Relaxed structures from a DFT study of these cases, among others:
- the reaction 1/2 H2(g) → H(surface) on initially bare GaN(10-10), after adsorbing 2.0 H per nm²
- the reaction H(g) → H(surface) on initially bare GaN(10-10), after adsorbing 2.0 H per nm²
- the reaction 1/2 H2(g) → H(surface) on initially bare GaN(10-10), after adsorbing 4.1 H per nm²
- the reaction H(g) → H(surface) on initially bare GaN(10-10), after adsorbing 4.1 H per nm²
- the removal of one surface atom as NH3(g) on initially bare GaN(10-10), after adsorbing 4.1 H per nm²
- the reaction 1/2 H2(g) → H(surface) on initially bare GaN(10-10), after adsorbing 6.1 H per nm²
- the reaction H(g) → H(surface) on initially bare GaN(10-10), after adsorbing 6.1 H per nm²
- the removal of one surface atom as NH3(g) on initially bare GaN(10-10), after adsorbing 6.1 H per nm²

They can include metastable forms and reference structures, such as a clean host or a free molecule. Learned potentials proposed many of the starting structures, and made any amorphous part.

The surface at one coverage (Ga48H2N48), relaxed in r2SCAN+rVV10 with the first 48 atoms held:
98
Lattice="10.8451 0 0 -4.9375 9.0948 0 0 0 29" pbc="T T F"
N 8.517 0.959 2
N 0.464 2.475 2
N 3.256 3.991 2
N 6.048 5.507 2
N -2.005 7.022 2
N 0.787 8.538 2
Ga 1.319 0.9 2.248
Ga 4.111 2.416 2.248
Ga 6.903 3.932 2.249
Ga -1.15 5.448 2.248
Ga 1.642 6.963 2.248
Ga 4.434 8.479 2.248
Ga 6.825 0.746 2.797
Ga -1.228 2.262 2.797
Ga 1.564 3.777 2.797
Ga 4.356 5.293 2.797
Ga -3.697 6.809 2.797
Ga -0.904 8.325 2.797
N 3.105 0.939 2.881
N 5.897 2.455 2.882
N -2.155 3.97 2.882
N 0.637 5.486 2.881
N 3.429 7.002 2.881
N -4.624 8.518 2.881
N 7.118 0.207 4.729
N -0.935 1.723 4.729
N 1.857 3.238 4.729
N 4.649 4.754 4.729
N -3.404 6.27 4.729
N -0.612 7.786 4.729
Ga -0.011 0.02 4.779
Ga 2.781 1.536 4.779
Ga 5.574 3.052 4.779
Ga -2.48 4.567 4.779
Ga 0.313 6.083 4.779
Ga 3.105 7.599 4.779
N 1.699 0.199 5.649
Ga 8.215 1.515 5.622
N 4.491 1.715 5.649
Ga 0.163 3.03 5.622
N 7.283 3.232 5.65
Ga 2.955 4.546 5.622
N -0.77 4.747 5.649
Ga 5.747 6.062 5.622
N 2.023 6.262 5.649
Ga -2.306 7.577 5.622
N 4.815 7.778 5.649
Ga 0.486 9.093 5.622
Ga 1.395 0.759 7.508
N 8.523 0.969 7.485
Ga 4.187 2.281 7.509
N 0.466 2.472 7.472
Ga 6.983 3.785 7.507
N 3.245 3.991 7.485
Ga -1.075 5.309 7.495
N 6.049 5.501 7.482
Ga 1.722 6.816 7.507
N -2.005 7.024 7.482
Ga 4.506 8.342 7.509
N 0.791 8.534 7.482
Ga 7.123 6.848 8.343
Ga -0.923 8.367 8.343
Ga 6.814 0.779 8.351
N 3.092 0.971 8.398
Ga -1.215 2.29 8.388
N 5.886 2.483 8.405
Ga 1.534 3.782 8.388
N -2.155 3.999 8.399
Ga 4.334 5.321 8.351
N 0.613 5.502 8.399
N 3.411 7.027 8.405
N 6.201 8.546 8.398
N -0.912 1.733 10.25
N 1.836 3.224 10.25
N -3.387 6.237 10.246
N -0.593 7.753 10.246
Ga 10.833 0.012 10.331
N 7.13 0.182 10.253
Ga 2.789 1.532 10.331
Ga 5.592 3.022 10.341
Ga 8.355 4.512 10.269
N 4.663 4.731 10.253
Ga 0.364 6.062 10.268
Ga 3.119 7.567 10.341
Ga -2.393 7.737 10.841
Ga 5.341 0.149 10.875
Ga 8.157 1.655 10.875
Ga 2.869 4.672 10.875
Ga 5.666 6.213 10.875
N 1.696 0.205 11.098
N 4.486 1.721 11.129
N 7.292 3.233 11.136
N -0.761 4.732 11.105
N 2.016 6.257 11.136
N 4.813 7.786 11.129
Ga 0.18 2.998 11.286
H -0.917 5.02 12.071
H 0.367 2.654 12.782

The surface at one coverage (Ga48H4N48), relaxed in r2SCAN+rVV10 with the first 48 atoms held:
100
Lattice="10.8451 0 0 -4.9375 9.0948 0 0 0 29" pbc="T T F"
N 8.517 0.959 2
N 0.464 2.475 2
N 3.256 3.991 2
N 6.048 5.507 2
N -2.005 7.022 2
N 0.787 8.538 2
Ga 1.319 0.9 2.248
Ga 4.111 2.416 2.248
Ga 6.903 3.932 2.249
Ga -1.15 5.448 2.248
Ga 1.642 6.963 2.248
Ga 4.434 8.479 2.248
Ga 6.825 0.746 2.797
Ga -1.228 2.262 2.797
Ga 1.564 3.777 2.797
Ga 4.356 5.293 2.797
Ga -3.697 6.809 2.797
Ga -0.904 8.325 2.797
N 3.105 0.939 2.881
N 5.897 2.455 2.882
N -2.155 3.97 2.882
N 0.637 5.486 2.881
N 3.429 7.002 2.881
N -4.624 8.518 2.881
N 7.118 0.207 4.729
N -0.935 1.723 4.729
N 1.857 3.238 4.729
N 4.649 4.754 4.729
N -3.404 6.27 4.729
N -0.612 7.786 4.729
Ga -0.011 0.02 4.779
Ga 2.781 1.536 4.779
Ga 5.574 3.052 4.779
Ga -2.48 4.567 4.779
Ga 0.313 6.083 4.779
Ga 3.105 7.599 4.779
N 1.699 0.199 5.649
Ga 8.215 1.515 5.622
N 4.491 1.715 5.649
Ga 0.163 3.03 5.622
N 7.283 3.232 5.65
Ga 2.955 4.546 5.622
N -0.77 4.747 5.649
Ga 5.747 6.062 5.622
N 2.023 6.262 5.649
Ga -2.306 7.577 5.622
N 4.815 7.778 5.649
Ga 0.486 9.093 5.622
Ga 1.396 0.761 7.507
N 8.517 0.96 7.471
Ga 4.186 2.275 7.507
N 0.455 2.473 7.485
Ga 6.976 3.798 7.493
N 3.263 3.997 7.485
Ga -1.072 5.308 7.507
N 6.048 5.507 7.471
Ga 1.717 6.822 7.507
N -2.014 7.02 7.485
Ga 4.507 8.345 7.493
N 0.794 8.544 7.485
Ga 1.55 3.805 8.349
Ga -0.919 8.352 8.349
Ga 6.83 0.781 8.379
N 3.092 0.964 8.407
Ga 9.585 2.277 8.379
N 5.894 2.486 8.399
N 8.665 3.99 8.399
Ga 4.361 5.329 8.379
N 0.623 5.512 8.407
Ga 7.116 6.825 8.379
N 3.426 7.034 8.398
N 6.196 8.538 8.398
N 7.145 0.206 10.238
N 9.896 1.7 10.238
N 4.676 4.754 10.238
N 7.427 6.247 10.238
Ga 0.029 0.023 10.267
Ga 2.799 1.503 10.345
Ga 5.549 3.02 10.267
N 1.871 3.213 10.254
Ga -2.44 4.571 10.267
Ga 0.33 6.051 10.345
Ga 3.081 7.567 10.267
N -0.598 7.761 10.254
Ga 5.364 0.143 10.866
Ga 0.075 3.159 10.866
Ga 2.895 4.69 10.866
Ga -2.394 7.707 10.866
N 1.69 0.193 11.13
N 4.502 1.719 11.13
N 7.294 3.212 11.1
N -0.778 4.741 11.13
N 2.033 6.267 11.13
N 4.825 7.759 11.099
Ga 8.225 1.497 11.252
Ga 5.757 6.045 11.252
H 7.127 3.519 12.058
H 4.659 8.067 12.058
H 8.461 1.064 12.727
H 5.992 5.612 12.728

The surface at one coverage (Ga48H6N48), relaxed in r2SCAN+rVV10 with the first 48 atoms held:
102
Lattice="10.8451 0 0 -4.9375 9.0948 0 0 0 29" pbc="T T F"
N 8.517 0.959 2
N 0.464 2.475 2
N 3.256 3.991 2
N 6.048 5.507 2
N -2.005 7.022 2
N 0.787 8.538 2
Ga 1.319 0.9 2.248
Ga 4.111 2.416 2.248
Ga 6.903 3.932 2.249
Ga -1.15 5.448 2.248
Ga 1.642 6.963 2.248
Ga 4.434 8.479 2.248
Ga 6.825 0.746 2.797
Ga -1.228 2.262 2.797
Ga 1.564 3.777 2.797
Ga 4.356 5.293 2.797
Ga -3.697 6.809 2.797
Ga -0.904 8.325 2.797
N 3.105 0.939 2.881
N 5.897 2.455 2.882
N -2.155 3.97 2.882
N 0.637 5.486 2.881
N 3.429 7.002 2.881
N -4.624 8.518 2.881
N 7.118 0.207 4.729
N -0.935 1.723 4.729
N 1.857 3.238 4.729
N 4.649 4.754 4.729
N -3.404 6.27 4.729
N -0.612 7.786 4.729
Ga -0.011 0.02 4.779
Ga 2.781 1.536 4.779
Ga 5.574 3.052 4.779
Ga -2.48 4.567 4.779
Ga 0.313 6.083 4.779
Ga 3.105 7.599 4.779
N 1.699 0.199 5.649
Ga 8.215 1.515 5.622
N 4.491 1.715 5.649
Ga 0.163 3.03 5.622
N 7.283 3.232 5.65
Ga 2.955 4.546 5.622
N -0.77 4.747 5.649
Ga 5.747 6.062 5.622
N 2.023 6.262 5.649
Ga -2.306 7.577 5.622
N 4.815 7.778 5.649
Ga 0.486 9.093 5.622
Ga 1.398 0.756 7.503
N 8.502 0.961 7.476
Ga 4.185 2.281 7.493
N 0.456 2.469 7.483
Ga 6.977 3.793 7.491
N 3.262 4 7.485
Ga -1.078 5.315 7.504
N 6.05 5.504 7.472
Ga 1.717 6.826 7.506
N -2.009 7.031 7.487
Ga 4.504 8.353 7.492
N 0.797 8.544 7.477
Ga 1.541 3.812 8.338
Ga 6.815 0.757 8.419
N 3.106 0.967 8.4
Ga 9.581 2.272 8.376
N 5.885 2.475 8.4
N 8.663 3.989 8.397
Ga 4.36 5.339 8.373
N 0.618 5.513 8.4
Ga 7.122 6.826 8.377
N 3.427 7.039 8.397
Ga -0.889 8.349 8.383
N 6.198 8.539 8.4
N 9.901 1.7 10.233
Ga 5.583 3.034 10.222
N 1.875 3.205 10.248
N 4.679 4.746 10.235
N 7.425 6.248 10.24
N -0.589 7.792 10.247
Ga 0.03 0.021 10.271
N 7.112 0.219 10.252
Ga 2.768 1.478 10.271
Ga -2.437 4.574 10.263
Ga 0.314 6.072 10.337
Ga 3.07 7.595 10.264
Ga 2.885 4.704 10.827
Ga 0.073 3.162 10.858
Ga -2.372 7.701 10.858
N 1.7 0.191 11.129
N 4.504 1.703 11.103
N 7.293 3.209 11.098
N -0.777 4.743 11.124
N 2.031 6.268 11.098
N 4.823 7.761 11.1
Ga 8.224 1.48 11.243
Ga 5.754 6.049 11.248
Ga 0.52 9.056 11.27
H 4.34 1.988 12.069
H 7.136 3.529 12.054
H 4.652 8.066 12.059
H 8.486 1.092 12.727
H 5.978 5.599 12.723
H 0.676 8.72 12.772

The surface at one coverage (Ga48H8N48), relaxed in r2SCAN+rVV10 with the first 48 atoms held:
104
Lattice="10.8451 0 0 -4.9375 9.0948 0 0 0 29" pbc="T T F"
N 8.517 0.959 2
N 0.464 2.475 2
N 3.256 3.991 2
N 6.048 5.507 2
N -2.005 7.022 2
N 0.787 8.538 2
Ga 1.319 0.9 2.248
Ga 4.111 2.416 2.248
Ga 6.903 3.932 2.249
Ga -1.15 5.448 2.248
Ga 1.642 6.963 2.248
Ga 4.434 8.479 2.248
Ga 6.825 0.746 2.797
Ga -1.228 2.262 2.797
Ga 1.564 3.777 2.797
Ga 4.356 5.293 2.797
Ga -3.697 6.809 2.797
Ga -0.904 8.325 2.797
N 3.105 0.939 2.881
N 5.897 2.455 2.882
N -2.155 3.97 2.882
N 0.637 5.486 2.881
N 3.429 7.002 2.881
N -4.624 8.518 2.881
N 7.118 0.207 4.729
N -0.935 1.723 4.729
N 1.857 3.238 4.729
N 4.649 4.754 4.729
N -3.404 6.27 4.729
N -0.612 7.786 4.729
Ga -0.011 0.02 4.779
Ga 2.781 1.536 4.779
Ga 5.574 3.052 4.779
Ga -2.48 4.567 4.779
Ga 0.313 6.083 4.779
Ga 3.105 7.599 4.779
N 1.699 0.199 5.649
Ga 8.215 1.515 5.622
N 4.491 1.715 5.649
Ga 0.163 3.03 5.622
N 7.283 3.232 5.65
Ga 2.955 4.546 5.622
N -0.77 4.747 5.649
Ga 5.747 6.062 5.622
N 2.023 6.262 5.649
Ga -2.306 7.577 5.622
N 4.815 7.778 5.649
Ga 0.486 9.093 5.622
Ga 1.389 0.768 7.491
N 8.525 0.969 7.475
Ga 4.185 2.28 7.5
N 0.452 2.473 7.475
Ga 6.976 3.801 7.491
N 3.253 3.996 7.485
Ga -1.08 5.315 7.491
N 6.057 5.516 7.475
Ga 1.716 6.827 7.5
N -2.017 7.02 7.475
Ga 4.507 8.349 7.491
N 0.784 8.543 7.485
Ga 6.833 0.778 8.371
N 3.081 0.958 8.397
Ga -1.239 2.282 8.412
N 5.895 2.485 8.398
Ga 1.533 3.788 8.371
N -2.169 3.996 8.402
Ga 4.364 5.325 8.371
N 0.613 5.505 8.397
Ga -3.708 6.83 8.412
N 3.426 7.033 8.397
Ga -0.935 8.336 8.371
N -4.638 8.543 8.402
Ga -0.015 0.027 10.221
N 7.144 0.203 10.233
N -0.937 1.726 10.243
N 1.846 3.215 10.233
Ga -2.483 4.574 10.221
N 4.675 4.751 10.233
N -3.406 6.273 10.243
N -0.623 7.762 10.233
Ga 2.825 1.539 10.266
Ga 5.547 3.016 10.266
Ga 0.357 6.086 10.266
Ga 3.078 7.564 10.266
Ga 5.356 0.123 10.846
Ga 2.887 4.671 10.846
N 1.706 0.177 11.097
N 4.496 1.708 11.12
N 7.299 3.213 11.097
N -0.762 4.724 11.097
N 2.027 6.255 11.12
N 4.83 7.76 11.097
Ga 8.239 1.491 11.237
Ga 0.17 2.998 11.237
Ga 5.77 6.039 11.237
Ga -2.299 7.546 11.237
H 1.548 0.492 12.054
H 7.121 3.517 12.055
H -0.921 5.04 12.054
H 4.652 8.065 12.055
H 8.442 1.06 12.72
H 0.42 2.592 12.72
H 5.973 5.607 12.72
H -2.048 7.14 12.72

The surface at one coverage (Ga48H12N48), relaxed in r2SCAN+rVV10 with the first 48 atoms held:
108
Lattice="10.8451 0 0 -4.9375 9.0948 0 0 0 29" pbc="T T F"
N 8.517 0.959 2
N 0.464 2.475 2
N 3.256 3.991 2
N 6.048 5.507 2
N -2.005 7.022 2
N 0.787 8.538 2
Ga 1.319 0.9 2.248
Ga 4.111 2.416 2.248
Ga 6.903 3.932 2.249
Ga -1.15 5.448 2.248
Ga 1.642 6.963 2.248
Ga 4.434 8.479 2.248
Ga 6.825 0.746 2.797
Ga -1.228 2.262 2.797
Ga 1.564 3.777 2.797
Ga 4.356 5.293 2.797
Ga -3.697 6.809 2.797
Ga -0.904 8.325 2.797
N 3.105 0.939 2.881
N 5.897 2.455 2.882
N -2.155 3.97 2.882
N 0.637 5.486 2.881
N 3.429 7.002 2.881
N -4.624 8.518 2.881
N 7.118 0.207 4.729
N -0.935 1.723 4.729
N 1.857 3.238 4.729
N 4.649 4.754 4.729
N -3.404 6.27 4.729
N -0.612 7.786 4.729
Ga -0.011 0.02 4.779
Ga 2.781 1.536 4.779
Ga 5.574 3.052 4.779
Ga -2.48 4.567 4.779
Ga 0.313 6.083 4.779
Ga 3.105 7.599 4.779
N 1.699 0.199 5.649
Ga 8.215 1.515 5.622
N 4.491 1.715 5.649
Ga 0.163 3.03 5.622
N 7.283 3.232 5.65
Ga 2.955 4.546 5.622
N -0.77 4.747 5.649
Ga 5.747 6.062 5.622
N 2.023 6.262 5.649
Ga -2.306 7.577 5.622
N 4.815 7.778 5.649
Ga 0.486 9.093 5.622
Ga 1.388 0.773 7.487
N 8.513 0.966 7.477
Ga 4.18 2.289 7.487
N 0.46 2.482 7.477
Ga 6.972 3.805 7.487
N 3.252 3.998 7.477
Ga -1.081 5.321 7.487
N 6.044 5.514 7.477
Ga 1.711 6.836 7.487
N -2.009 7.03 7.477
Ga 4.503 8.352 7.486
N 0.784 8.545 7.477
Ga 6.816 0.762 8.401
N 3.093 0.963 8.396
Ga -1.237 2.278 8.401
N 5.885 2.478 8.396
Ga 1.555 3.794 8.401
N -2.168 3.994 8.396
Ga 4.348 5.31 8.401
N 0.624 5.51 8.396
Ga -3.706 6.826 8.401
N 3.416 7.026 8.396
Ga -0.913 8.341 8.401
N -4.637 8.542 8.396
Ga -0.014 0.026 10.212
N 7.118 0.208 10.232
Ga 2.778 1.542 10.212
N -0.935 1.723 10.232
Ga 5.57 3.058 10.212
N 1.857 3.239 10.232
Ga -2.482 4.573 10.212
N 4.649 4.755 10.232
Ga 0.31 6.089 10.212
N -3.404 6.271 10.232
Ga 3.102 7.605 10.212
N -0.612 7.787 10.232
N 1.712 0.177 11.09
N 4.504 1.693 11.09
N 7.296 3.209 11.09
N -0.757 4.724 11.09
N 2.035 6.24 11.09
N 4.827 7.756 11.09
Ga 8.237 1.476 11.219
Ga 0.184 2.992 11.219
Ga 2.976 4.508 11.219
Ga 5.768 6.023 11.219
Ga -2.285 7.539 11.219
Ga 0.507 9.055 11.219
H 1.541 0.492 12.046
H 4.333 2.008 12.046
H 7.125 3.524 12.046
H -0.928 5.04 12.046
H 1.864 6.556 12.046
H 4.656 8.071 12.046
H 8.456 1.072 12.709
H 0.403 2.588 12.709
H 3.195 4.104 12.709
H 5.987 5.619 12.709
H -2.066 7.135 12.709
H 0.726 8.651 12.709

The surface at one coverage (Ga48H18N48), relaxed in r2SCAN+rVV10 with the first 48 atoms held:
114
Lattice="10.8451 0 0 -4.9375 9.0948 0 0 0 29" pbc="T T F"
N 8.517 0.959 2
N 0.464 2.475 2
N 3.256 3.991 2
N 6.048 5.507 2
N -2.005 7.022 2
N 0.787 8.538 2
Ga 1.319 0.9 2.248
Ga 4.111 2.416 2.248
Ga 6.903 3.932 2.249
Ga -1.15 5.448 2.248
Ga 1.642 6.963 2.248
Ga 4.434 8.479 2.248
Ga 6.825 0.746 2.797
Ga -1.228 2.262 2.797
Ga 1.564 3.777 2.797
Ga 4.356 5.293 2.797
Ga -3.697 6.809 2.797
Ga -0.904 8.325 2.797
N 3.105 0.939 2.881
N 5.897 2.455 2.882
N -2.155 3.97 2.882
N 0.637 5.486 2.881
N 3.429 7.002 2.881
N -4.624 8.518 2.881
N 7.118 0.207 4.729
N -0.935 1.723 4.729
N 1.857 3.238 4.729
N 4.649 4.754 4.729
N -3.404 6.27 4.729
N -0.612 7.786 4.729
Ga -0.011 0.02 4.779
Ga 2.781 1.536 4.779
Ga 5.574 3.052 4.779
Ga -2.48 4.567 4.779
Ga 0.313 6.083 4.779
Ga 3.105 7.599 4.779
N 1.699 0.199 5.649
Ga 8.215 1.515 5.622
N 4.491 1.715 5.649
Ga 0.163 3.03 5.622
N 7.283 3.232 5.65
Ga 2.955 4.546 5.622
N -0.77 4.747 5.649
Ga 5.747 6.062 5.622
N 2.023 6.262 5.649
Ga -2.306 7.577 5.622
N 4.815 7.778 5.649
Ga 0.486 9.093 5.622
Ga 1.358 0.764 7.473
N 8.514 0.974 7.478
Ga 4.191 2.306 7.487
N 0.459 2.484 7.48
Ga 6.974 3.804 7.494
N 3.251 4 7.482
Ga -1.083 5.316 7.486
N 6.044 5.512 7.478
Ga 1.724 6.833 7.489
N -2.007 7.022 7.474
Ga 4.504 8.357 7.492
N 0.804 8.544 7.468
N 3.111 0.919 8.3
Ga 6.823 0.761 8.409
Ga -1.239 2.283 8.416
N 5.878 2.476 8.418
Ga 1.547 3.803 8.389
N -2.171 4 8.404
Ga 4.35 5.313 8.409
N 0.621 5.517 8.398
Ga 7.131 6.837 8.396
N 3.422 7.026 8.399
Ga -0.879 8.308 8.382
N 6.2 8.549 8.396
H 2.873 1.064 9.287
Ga 0.055 0.076 10.239
N 7.144 0.21 10.23
N -0.935 1.75 10.244
Ga 5.568 3.069 10.23
Ga -2.486 4.599 10.219
N 4.652 4.76 10.238
Ga 0.32 6.094 10.222
N -3.392 6.3 10.229
Ga 3.141 7.614 10.221
N -0.577 7.807 10.223
H 2.149 2.394 10.313
N 1.789 3.349 10.256
N 1.787 0.286 10.969
H 3.67 1.5 11.105
N 7.297 3.224 11.089
N -0.776 4.766 11.113
N 2.051 6.253 11.092
Ga -2.314 7.685 11.105
N 4.859 7.778 11.089
Ga 8.247 1.488 11.226
Ga 5.784 6.049 11.231
N 4.657 1.69 11.305
Ga 0.129 3.025 11.272
Ga 2.994 4.535 11.254
Ga 0.585 8.988 11.258
H 1.692 0.645 11.921
H 7.133 3.54 12.046
H 1.877 6.579 12.044
H -0.956 5.099 12.06
H 4.709 8.087 12.052
H 4.647 1.991 12.279
H -2.023 7.154 12.625
H 8.434 1.093 12.718
H 0.379 2.622 12.746
H 3.213 4.102 12.726
H 6.013 5.578 12.694
H 0.845 8.486 12.704
H 3.207 0.353 13.747
H -4.024 8.159 13.887
Ga -2.48 8.119 14.096
H -1.838 7.127 15.093
